At the r2SCAN meta-GGA level, Pb2Dy2O7 in Fd-3m shows a shear modulus of 81 GPa and a Young's modulus of 207 GPa.
At the DFT (PBEsol) level, cubic Ba3Bi4O12 in Im-3, #204 shows a shear modulus of 67 GPa and a Young's modulus of 169 GPa.
At the r2SCAN meta-GGA level, rhombohedral Sc2B2O in R-3m, #166 shows a shear modulus of 169 GPa and a Young's modulus of 392 GPa.
According to r2SCAN meta-GGA, cubic Co3Zn in Pm-3m, #221 has a shear modulus of 64 GPa and a Young's modulus of 171 GPa.
According to r2SCAN meta-GGA, trigonal MgWSiO6 in P312, #149 has a shear modulus of 177 GPa and a Young's modulus of 433 GPa.
According to r2SCAN+rVV10, tetragonal Hf2Nb5Te2 in I4/mmm, #139 has a shear modulus of 40 GPa and a Young's modulus of 103 GPa.
At the r2SCAN meta-GGA level, tetragonal Mg6Cd2SeS7 in P-4m2, #115 shows a shear modulus of 19 GPa and a Young's modulus of 53 GPa.
At the r2SCAN meta-GGA level, orthorhombic Ge2Si in Cmcm, #63 shows a shear modulus of 47 GPa and a Young's modulus of 116 GPa.
According to r2SCAN meta-GGA, monoclinic Sc4N3 in C2/m, #12 has a shear modulus of 118 GPa and a Young's modulus of 284 GPa.
According to r2SCAN meta-GGA, SiB4CP4 in R3m has a shear modulus of 173 GPa and a Young's modulus of 392 GPa.
At the r2SCAN meta-GGA level, trigonal YZr2N3 in P-3m1, #164 shows a shear modulus of 157 GPa and a Young's modulus of 385 GPa.
According to r2SCAN+rVV10, tetragonal CoNiBe2 in P4/mmm, #123 has a shear modulus of 141 GPa and a Young's modulus of 347 GPa.
At the r2SCAN+rVV10 level, SrPo in Fm-3m shows a shear modulus of 21 GPa and a Young's modulus of 51 GPa.
According to r2SCAN meta-GGA, triclinic LaSm2Th4N7 in P1, #1 has a shear modulus of 90 GPa and a Young's modulus of 229 GPa.
At the r2SCAN+U level, MgMoO4 in I4132 shows a shear modulus of 32 GPa and a Young's modulus of 81 GPa.
According to r2SCAN meta-GGA, CaLa(PO4)F2 in Cc has a shear modulus of 25 GPa and a Young's modulus of 68 GPa.
According to r2SCAN meta-GGA, orthorhombic Ga2TiO5 in Pnma, #62 has a shear modulus of 54 GPa and a Young's modulus of 143 GPa.
According to r2SCAN+rVV10, Ag2Sn2Te3 in P21/c has a shear modulus of 10 GPa and a Young's modulus of 29 GPa.
At the r2SCAN+rVV10 level, Ga2GeSe in I-42d shows a shear modulus of 36 GPa and a Young's modulus of 90 GPa.
At the r2SCAN meta-GGA level, cubic Hf3ON3 in I-43m, #217 shows a shear modulus of 110 GPa and a Young's modulus of 267 GPa.
According to r2SCAN meta-GGA, SrAuSb in P63/mmc has a shear modulus of 31 GPa and a Young's modulus of 77 GPa.
According to r2SCAN meta-GGA, trigonal BaMgPd2O6 in P-31m, #162 has a shear modulus of 39 GPa and a Young's modulus of 103 GPa.
At the r2SCAN meta-GGA level, monoclinic Sc4NbV3Ir8Sb8 in C2, #5 shows a shear modulus of 69 GPa and a Young's modulus of 182 GPa.
According to r2SCAN meta-GGA, orthorhombic MnFeB3 in Cmcm, #63 has a shear modulus of 170 GPa and a Young's modulus of 408 GPa.